Computed values

Within MS1, UPd2Si2 in I4/mmm (+3.6% biaxial strain in the (001) plane, other dimensions held) is found to have a magnetic moment of 0.00 μB per atom.

Within HSE06+D3(BJ), CrSeSO₈ in #8 is found to have a magnetic moment of 0.18 μB per atom.

HfTaMoS₆ in #146 was studied in mBEEF, where its magnetic moment equals 0.33 μB per atom.

Within GGA-PBEsol, YMnFeGe₂ in #119 is found to have a magnetic moment of 0.59 μB per atom.

Within r²SCAN, Pt₆FeCo₅ in #71 is found to have a magnetic moment of 1.34 μB per atom.

Ni₃Co₂ in #65 was studied in r²SCAN, where its magnetic moment equals 1.19 μB per atom.

NdGaO₃ in #62 (+3% biaxial strain in the (001) plane, other dimensions held) was studied in LAK, where its magnetic moment equals 0.60 μB per atom.

Within HSE, CrPd₅Te in #123 (at 4 GPa) is found to have a magnetic moment of 0.00 μB per atom.